Simulation summary

A neutral Cs vacancy in CsGaSe2 [C2/c] (32-atom cell, from the pure elements) was studied in r2SCAN+D3(BJ)-ATM (remark: doubtful: it includes the strain energy of another functional's geometry), where its defect formation energy equals 4.17 eV.
Within r2SCAN+rVV10, neutral H at an interstitial site (H_i) in FeNi14Si [P4/mmm] (32-atom cell, from the pure elements) (remark: doubtful: it includes the strain energy of another functional's geometry) is found to have a defect formation energy of 0.06 eV.
Within DFT-PBEsol, neutral Ca on the Ru site (CaRu) in Ca3Ru4Ga4 [I-43m] (33-atom cell, from the pure elements) is found to have a defect formation energy of 1.34 eV.
Within PBEsol+D3, a neutral As-on-Ca antisite (10-fold site) in Ca2Zn2As3 [P-1] (28-atom cell, from the pure elements) (remark: doubtful: it includes the strain energy of another functional's geometry) is found to have a defect formation energy of 4.18 eV.
Within SG4, neutral H at an interstitial site (H_i) in La5Ga2Sn [I4/mcm] (32-atom cell, from the pure elements) (remark: doubtful: it includes the strain energy of another functional's geometry) is found to have a defect formation energy of -0.81 eV.
The neutral Se vacancy (VSe) (site 1 of 5) in ordered ZnS0.125Se0.875 [P1] (32-atom cell, from the pure elements) was studied in DFT (LDA) (remark: doubtful: it includes the strain energy of another functional's geometry), where its defect formation energy equals 3.98 eV.
The neutral Ag vacancy (VAg) (site 2 of 2) in Ag2HgGeTe4 [I-4] (32-atom cell, from the pure elements) was studied in r2SCAN+D3(BJ)+SOC, where its defect formation energy equals 0.39 eV.
The neutral F vacancy (VF) (1-fold site) in Pb7F12Cl2 [P-6] (42-atom cell, from the pure elements) was studied in SevenNet-l3i5 (machine-learned potential), where its defect formation energy equals 3.74 eV.
The neutral Se vacancy (VSe) (site 1 of 5) in a sheet of TiSn4Se10 (30-atom cell, from the pure elements) was studied in DFT-PBEsol, where its defect formation energy equals 0.90 eV.
Within vdW-DF-cx, a neutral Ni-on-Al antisite (next to 11 Al and 1 Ni) in NiAl8 [I4/mmm] (27-atom cell, Ni-rich) (remark: doubtful: it includes the strain energy of another functional's geometry) is found to have a defect formation energy of -0.99 eV.
The neutral Pb vacancy (VPb) (next to 3 S and 2 Te) in Pb6S4SeTe [Cm] (36-atom cell, from the pure elements) was studied in mBEEF (remark: doubtful: it includes the strain energy of another functional's geometry), where its defect formation energy equals 1.70 eV.
Within DFT-PBEsol, a neutral Pt-on-Cu antisite in Pt3Cu [Cmmm] (32-atom cell, Cu-rich) is found to have a defect formation energy of 0.77 eV.
Within rVV10, the neutral Se vacancy (VSe) (site 4 of 4) in ordered PtS0.25SeTe0.75 [Cm] (24-atom cell, from the pure elements) (remark: doubtful: it relaxed to a cell whose proportions differ from the given one's by over 8%) is found to have a defect formation energy of 1.60 eV.
The neutral O vacancy (VO) in Y3O [P6_322] (24-atom cell, Y-rich) was studied in r2SCAN+SOC, where its defect formation energy equals -0.01 eV.
A neutral Ca-on-Co antisite in Ca2CoTeO6 [P21/c] (40-atom cell, from the pure elements) was studied in r2SCAN-L (remark: doubtful: it includes the strain energy of another functional's geometry), where its defect formation energy equals -4.39 eV.
Within optB88-vdW, a neutral Ir self-interstitial (Ir_i) in IrIn2 [Fm-3m] (24-atom cell, Ir-rich) (remark: doubtful: it includes the strain energy of another functional's geometry) is found to have a defect formation energy of 0.20 eV.
Within DFT (r2SCAN), neutral Au on the Pd site (AuPd) (next to 4 Au, 6 Pd and 2 Sb) in Pd5Au2Sb [C2/m] (32-atom cell, from the pure elements) is found to have a defect formation energy of 0.53 eV.
Within vdW-DF, neutral Fe on the Sr site (FeSr) in LiSr2Fe2N3 [C2/c] (32-atom cell, from the pure elements) (remark: doubtful: it includes the strain energy of another functional's geometry) is found to have a defect formation energy of 3.80 eV.
Within DFT-PBEsol, neutral Ag on the Cu site (AgCu) in Pt9AgCu2 [P4/mmm] (48-atom cell, from the pure elements) is found to have a defect formation energy of 0.62 eV.
Within SOGGA, neutral H at an interstitial site (H_i) in SrSc2TiO6 [Pmn2_1] (40-atom cell, from the pure elements) (remark: doubtful: it includes the strain energy of another functional's geometry) is found to have a defect formation energy of 1.06 eV.
The neutral Se vacancy (VSe) in Sc3Bi2Se [C2/m] (36-atom cell, from the pure elements) was studied in hybrid DFT (HSE06) (remark: doubtful: it includes the strain energy of another functional's geometry), where its defect formation energy equals 4.52 eV.
A neutral Ta vacancy (site 1 of 2) in Ta4Nb2C3 [P31m] (27-atom cell, from the pure elements) was studied in hybrid DFT (HSE06) (remark: doubtful: it includes the strain energy of another functional's geometry), where its defect formation energy equals 6.13 eV.
A neutral Te-on-Se antisite (site 3 of 3) in Hf2Se3Te [P2/m] (24-atom cell, from the pure elements) was studied in r2SCAN+D3(BJ)+SOC (remark: doubtful: it includes the strain energy of another functional's geometry), where its defect formation energy equals 0.91 eV.
Neutral Ag on the Sn site (AgSn) in BaAgSn [P4/nmm] (24-atom cell, from the pure elements) was studied in hybrid DFT (HSE06) (remark: doubtful: it includes the strain energy of another functional's geometry), where its defect formation energy equals 0.64 eV.